Computed values

* amorphous Si3N4 with NH2 and NH surface densities of 4.3 and 4.3 nm⁻², etch step (*N)SiF3 + H2O(g) → *NH + SiF3(OH)(g) (H2O breaking the last Si-N back bond; once the site has reacted with 2 HF), surface Si with pre-reaction bonds to F of 1.57, 1.58 and 1.59 Å and to N of 1.68 Å, of which the 1.68 Å one breaks, lateral cell area 1.16 nm²: HSE06-D3(BJ)//r²SCAN+rVV10 (remark: not checked against measurements; its edge-sharing tetrahedra may be unusually reactive; one patch of a glass that a learned potential made; one site of one small amorphous model; the reference surface relaxed to a lower form; the surface is metastable, as it has a lower form) reaction energy from separated reactants to separated products -0.35 eV
* the reaction Hf(MeCp)2(NH3)* → Hf(MeCp)(NH3)* + (MeCp)* on Hf/N-terminated HfN(100): RPBE//rev-vdW-DF2 (remark: this method puts whole depositions too far uphill) reaction energy with each species adsorbed separately -1.01 eV
* (110)-oriented silicon in which every top surface atom carries one F atom, etch step H(g) → H (on the site's own Si), with the surface's Si-Si parted (the first reaction of H• near the Si-Si back bond of (*Si)(*SiF)SiF2; once the site has reacted with 1 F2), A_cell = 1.25 nm²: r²SCAN+rVV10 (remark: not checked against measurements) reaction energy ΔE_r (product relative to isolated reactants) -1.31 eV
* amorphous La2Si2O7, reaction La-O + HBr → La-Br + H-O of one molecule with one La-O bond, at one 2.52 Å bond picked as typical, with the attacked La bonded to 8 O, and the leaving O to 1 Si and 3 La at angles of 96°, 113° and 125° to the bond: r²SCAN+rVV10 (remark: this method missed its lab check on reaction energies; a learned potential made the glass; other bonds change too; the search is unsure in glasses with a metal; the molecule falls apart with no barrier; the attacked bond doesn't fully break) overall reaction energy from the free gas molecule and guest-free glass to the product (negative if downhill) 0.62 eV
* a-GeSe, reaction Ge-Se + H2O → Ge-OH + H-Se of one molecule with one Ge-Se bond, one site picked for a low-lying product, d(Ge–Se) = 2.4 Å, ∠Ge–Se–Ge = 94°, attacked Ge bound to 4 Se, leaving Se to 2 Ge: rev-vdW-DF2 on r²SCAN+rVV10 geometries (remark: the same calculation in r2SCAN+rVV10 missed its lab check on reaction energies; a learned potential made the glass) overall reaction energy from the free gas molecule and guest-free glass to the product (negative if downhill) 0.03 eV
* reaction Ir(EtCp)(chd)* → Ir(cyclo[C(CH2CH2)CHCHCHCH])(chd)* + H* on Ir(100), chd: 1,3-cyclohexadiene: r²SCAN+rVV10//rev-vdW-DF2 (remark: this method puts whole depositions too far uphill; an adsorbed state has a lower form, perhaps behind a barrier; an adsorbate's ring lies on the surface, and has nearly left its metal) reaction energy with each species adsorbed separately -4.68 eV
* a-SrTiO3, reaction Ti-O + HF → Ti-F + H-O of one molecule with one Ti-O bond, at one 1.79 Å bond between the attacked Ti (bonded to 5 O) and the leaving O (bonded to 2 Ti and 1 Sr, at 106° and 157° to the bond), selected for its low transition state: rev-vdW-DF2 on r²SCAN+rVV10 geometries (remark: the same calculation in r2SCAN+rVV10 missed its lab check on reaction energies; a learned potential made the glass; other bonds change too; the search is unsure in glasses with a metal; the molecule falls apart with no barrier; the attacked bond doesn't fully break) overall reaction energy from the free gas molecule and guest-free glass to the product (negative if downhill) -1.40 eV
* loss of one H atom from adsorbed CH3C(CH3)N to the surface, forming CH3C(CH2)N* and H*, on Al-terminated NiAl(100): RPBE//rev-vdW-DF2 (remark: not checked against measurements) reaction energy with each species adsorbed separately -0.14 eV
* reaction SiH3Cl* → SiH2Cl* + H* on Si-terminated Mo3Si(110) precovered with 3.0 CO per nm², slab cell with a surface area of 1.35 nm²: optB88-vdW//rev-vdW-DF2 (remark: not checked against measurements) reaction energy with each species adsorbed separately 0.19 eV
* a-WO3, reaction W-O + H2 → W-H + H-O of one molecule with one W-O bond, one typical bond, r = 1.83 Å, θ(W–O–W) = 112°, nearest neighbors of attacked W: 6 O, of leaving O: 2 W: PBE0-D3(BJ) on r²SCAN+rVV10 geometries (remark: the same calculation in r2SCAN+rVV10 missed its lab check on reaction energies; a learned potential made the glass; its cells are open ones, with large voids; the search is unsure in glasses with a metal; reducing the cations instead may be far more favourable; the attacked bond doesn't fully break) overall reaction energy from the free gas molecule and guest-free glass to the product (negative if downhill) 0.67 eV
* amorphous SiO2 with a surface OH density of 4.1 nm⁻², reaction O-H* + O-BH2* → (O)2BH* + H2 (later ligand exchange; following O-H* + BH3 → O-BH2* + H2; the grafted B is bonded to one O and one OH of the surface), A_cell = 1.45 nm²: HSE06-D3(BJ)//r²SCAN+rVV10 (remark: not checked against measurements; one patch of a glass that a learned potential made) reaction energy ΔE with the products at infinite separation -0.82 eV, ΔE_rxn to the adsorbed products, prior to product desorption -0.91 eV, volatile by-product desorption energy 0.10 eV
* reaction Si3H8* → SiH3SiHSiH3* + H* on Si-terminated PtSi(011) (axes b < a < c) precovered with 3.8 CH2CHCH2 per nm², slab cell with a surface area of 1.58 nm²: r²SCAN+rVV10//rev-vdW-DF2 (remark: not checked against measurements) reaction energy with each species adsorbed separately -0.57 eV
* H abstraction from BH3* forming BH2* and H* on Rh(211) functionalized with 1.7 acac per nm², 1.78 nm² cell, acac: acetylacetonate: r²SCAN+rVV10//rev-vdW-DF2 (remark: not checked against measurements; an adsorbed state may be short-lived; the slab's lower magnetic state isn't used) reaction energy with each species adsorbed separately -0.45 eV
* clean (2×2)-reconstructed InAs(111)B surface, reaction PH3(g) → PH2* + H* (dissociative adsorption) at two atoms of one trimer (bare As and bare As), in-plane supercell area 1.92 nm²: r²SCAN+rVV10 (remark: not checked against measurements; other bonds change too) ΔE_rxn from the separated reactants to the product 1.26 eV
* dissociation of adsorbed AlBrI into AlBr* and I* on Al-terminated ZrAl3(110) (D0₂₃ structure): RPBE//rev-vdW-DF2 (remark: this method puts whole depositions too far uphill) reaction energy with each species adsorbed separately -0.04 eV
* decomposition of adsorbed Al(C2H5)2 to adsorbed Al(C2H5) and adsorbed C2H5 on Al/Ru-terminated RuAl(110): rev-vdW-DF2 (remark: this method puts whole depositions too far uphill) reaction energy with each species adsorbed separately -0.35 eV
* Nb(110) with 0.8 F per nm² on its terrace, etch step *NbF3 + *F → NbF4(g) (the Nb is an adatom, and takes F from the terrace), 1.23 nm² cell: RPBE//r²SCAN+rVV10 (remark: not checked against measurements) reaction energy excluding product desorption -0.17 eV
* the reaction Al(acac)I2* → Al(acac)I* + I* on Al/Ir-terminated IrAl(110), acac: acetylacetonate: rev-vdW-DF2 (remark: this method puts whole depositions too far uphill) reaction energy with each species adsorbed separately -0.67 eV
* N2H4* decomposition to 2 NH2* on the (321) surface of molybdenum already carrying 2.4 cyclopentadienyl (Cp) groups per square nanometer, slab cell with a surface area of 1.67 nm²: r²SCAN+rVV10//rev-vdW-DF2 (remark: not checked against measurements; the layer rearranges into a lower form than its reference; the layer has a lower arrangement that the search missed) reaction energy with each species adsorbed separately -3.47 eV
* a-GeSe2, reaction Ge-Se + H2S → Ge-SH + H-Se of one molecule with one Ge-Se bond, attack on the Ge of an GeSe2 unit at one 2.44 Å bond chosen for a low saddle point, leaving Se shared by 2 Ge with a bridging angle of 94°: rev-vdW-DF2 on r²SCAN+rVV10 geometries (remark: the same calculation in r2SCAN+rVV10 missed its lab check on reaction energies; a learned potential made the glass; the attacked bond doesn't fully break) overall reaction energy from the free gas molecule and guest-free glass to the product (negative if downhill) 0.31 eV
* reaction H2* → 2 H* on C-precovered (10.0 nm⁻²), Al-terminated Al3Ta(110), slab cell with a surface area of 1.4 nm²: r²SCAN+rVV10//rev-vdW-DF2 (remark: not checked against measurements; the surface itself rearranges; the layer rearranges into a lower form than its reference; may include a further rebuilding of the surface; the products may have a lower form, or attract) reaction energy with each species adsorbed separately -1.00 eV
* SiHC(CH3)(NCH3)2(ads) → SiC(CH3)(NCH3)2(ads) + H(ads) on the Co(0001) surface: rev-vdW-DF2 (remark: not checked against measurements) reaction energy with each species adsorbed separately -0.87 eV
* otherwise clean AlAs(001)-c(4×4)β, reaction C2H5* → H* + C2H4(g) (β-hydride elimination; the group's β H atom goes to the As atom that bore the alkyl) at the two atoms of one dimer (As-C2H5 and bare As), middle dimer of the dimer group, 1.28 nm² slab cell: HSE06-D3(BJ)//r²SCAN+rVV10 (remark: not checked against measurements; other bonds change too; the surface rearranged as it relaxed) reaction energy ΔE_r to the isolated products 1.49 eV, surface reaction energy excluding product desorption 1.19 eV, energy of desorption of the gaseous product 0.31 eV
* otherwise clean (10-10)-oriented GaN surface, reaction C2H5* + H* → C2H6(g) (recombinative desorption) at two top atoms that face each other across a trough (Ga-C2H5 and N-H), in-plane supercell area 1.32 nm²: ωB97M-V//r²SCAN+rVV10 (remark: not checked against measurements) reaction energy ΔE_r to the isolated products 1.18 eV, surface reaction energy excluding product desorption 0.75 eV, energy of desorption of the gaseous product 0.44 eV
* amorphous Hf2Si2O5N2, reaction Hf-O + HBr → Hf-Br + H-O of one molecule with one Hf-O bond, at one 2.27 Å bond picked as typical, with the attacked Hf bonded to 5 O and 2 N, and the leaving O to 3 Hf at angles of 101° and 106° to the bond: r²SCAN+rVV10 (remark: this method missed its lab check on reaction energies; a learned potential made the glass; other bonds change too; the search is unsure in glasses with a metal; the molecule falls apart with no barrier; the attacked bond doesn't fully break) overall reaction energy from the free gas molecule and guest-free glass to the product (negative if downhill) 2.04 eV
* splitting of H2* into 2 H* on Si-terminated tetragonal WSi2(112) with Cl precoverage of 9.6 per nm², slab cell with a surface area of 1.24 nm²: RPBE//rev-vdW-DF2 (remark: not checked against measurements; a stray imaginary mode, so a lower structure may lie near; the surface itself rearranges; the layer rearranges into a lower form than its reference; the search may have missed a lower arrangement of the layer; may include a further rebuilding of the surface) reaction energy with each species adsorbed separately 0.07 eV
* bare W(110), reaction F* + SiMe3* → SiMe3F (ligand's removal by a reducing agent's fragment; following SiMe3F → SiMe3* + F*; the grafted Si is bonded to three W of the surface), 1.13 nm² cell: rev-vdW-DF2//r²SCAN+rVV10 (remark: not checked against measurements; other bonds change too) reaction energy ΔE_r to the isolated products 1.05 eV, surface reaction energy excluding product desorption 0.10 eV, energy of desorption of the gaseous product 0.95 eV
* monoclinic ZrO2(-111) bearing 4.5 bridging OH per nm² (hydroxylated), reaction O-AlMe(OiPr)* + H2O → O-Al(OH)(OiPr)* + CH4 (co-reactant's ligand exchange; following O-H* + AlMe2(OiPr) → O-AlMe(OiPr)* + CH4; the grafted Al is bonded to two O of the surface), A_cell = 1.33 nm²: HSE06-D3(BJ)//r²SCAN+rVV10 (remark: not checked against measurements) reaction energy from separated reactants to separated products -1.47 eV, E(separated products) − E(separated reactants) at the best site found -1.52 eV, E(adsorbed products before desorption) − E(separated reactants) -1.64 eV, volatile by-product desorption energy 0.17 eV
* reaction AlH(CH3)2* → AlH(CH3)* + CH3* on Al-terminated γ-TiAl(110) precovered with 3.7 CH3CH(CH3)O per nm², slab cell with a surface area of 1.37 nm²: RPBE//rev-vdW-DF2 (remark: this method puts whole depositions too far uphill; an adsorbed state may be short-lived; the layer rearranges into a higher form than its reference, and a lower one may exist; the search may have missed a lower arrangement of the layer) reaction energy with each species adsorbed separately -0.41 eV
* clean (10-10) AlN, reaction Zn(C2H5)2(g) → ZnC2H5* + C2H5* (dissociative adsorption; ZnC2H5 goes to the N atom and C2H5 to the Al atom) at two bonded surface atoms (bare Al and bare N), A_cell = 1.23 nm²: HSE06-D3(BJ)//r²SCAN+rVV10 (remark: not checked against measurements) ΔE_rxn (separated reactants → product) -2.91 eV
* pristine bixbyite In2O3(111), etch step *InCl + HCl(g) → *InCl-Cl + H (on 1 O) (HCl splitting its H-Cl bond; once the site has reacted with 1 HCl), A_cell = 1.78 nm²: r²SCAN+rVV10 (remark: not checked against measurements; other bonds change too; the product isn't quite the equation's) reaction energy ΔE_r (product relative to isolated reactants) -1.29 eV
* surface reaction Al(hfac)(CH3)2(a) → Al(CH3)2(a) + hfac(a) on Cu(111), hfac: hexafluoroacetylacetonate: RPBE//rev-vdW-DF2 (remark: this method puts whole depositions too far uphill) reaction energy with each species adsorbed separately 1.78 eV